Calculated properties

Q: What does r²SCAN give for cadmium sulfide in F-43m, #216 (stretched along [111], otherwise unconstrained)?
A: The interatomic distance of the most elongated Cd-S neighbor pair at 0% strain in tension is 2.544 Å, the interatomic distance of the most elongated Cd-S neighbor pair at 1% strain in tension is 2.550 Å, the interatomic distance of the most elongated Cd-S neighbor pair at 2.5% strain in tension is 2.560 Å, the interatomic distance of the most elongated Cd-S neighbor pair at 5% strain in tension is 2.582 Å, the interatomic distance of the most elongated Cd-S neighbor pair at 7.5% strain in tension is 2.611 Å and the interatomic distance of the most elongated Cd-S neighbor pair at 10% strain in tension is 2.648 Å.